Calculated properties

alpha-Al₂O₃ [R3̄c, rhombohedral], Mg-H pair (Mg(Al)–Hᵢ), defect charge 0, C1 point symmetry | PBEsol at r2SCAN's lattice | H–O bond length at the defect 1.026 Å | H...O separation between the hydrogen of the defect and the closest acceptor it points towards 1.652 Å
monoclinic HfO₂, Ti-H pair (Ti(Hf)–Hᵢ), defect charge +1, C1 point symmetry | RPBE at r2SCAN's lattice | H–O bond length at the defect 0.982 Å | H...O separation between the hydrogen of the defect and the closest acceptor it points towards 2.082 Å
beta-Ga2O3 [C2/m], Li on Ga's site next to interstitial H, charge -1, at a 4-fold site of Ga, Cs symmetry | r2SCAN | H–O bond length at the defect 0.969 Å | H...O separation between the hydrogen of the defect and the closest acceptor it points towards 2.236 Å | ⟨d(Li–O)⟩ over 2 O neighbors of the defect Li 1.808 Å | total spin magnetic moment 0 μB
monoclinic ZrO₂ [P2₁/c, monoclinic], Hf-H pair (Hf(Zr)–Hᵢ), defect charge +1, C1 point symmetry | RPBE at r2SCAN's lattice | H–O bond length at the defect 0.983 Å | H...O separation between the hydrogen of the defect and the closest acceptor it points towards 1.961 Å
HfZrO₄ [Pc, monoclinic], Y-H pair (Y(Hf)–Hᵢ), polar orthorhombic polymorph, Hf/Zr ordered in alternate (001) layers, net charge 0, local symmetry C1 | HSE06 at r2SCAN's lattice | H–O bond length at the defect 0.969 Å | H...O separation between the hydrogen of the defect and the closest acceptor it points towards 1.974 Å
InGaZnO₄ [P2/m, monoclinic], Zn-H pair (Zn(Ga)–Hᵢ), Ga/Zn row ordering, q = 0, point group Cs | PBEsol at r2SCAN's lattice | H–O bond length at the defect 0.995 Å | H...O separation between the hydrogen of the defect and the closest acceptor it points towards 1.797 Å
bixbyite In₂O₃ [Ia3̄, cubic], vacancy-H pair (V(In)–Hᵢ), defect charge -2, C1 point symmetry | PBEsol at r2SCAN's lattice | H–O bond length at the defect 1.016 Å | H...O separation between the hydrogen of the defect and the closest acceptor it points towards 1.798 Å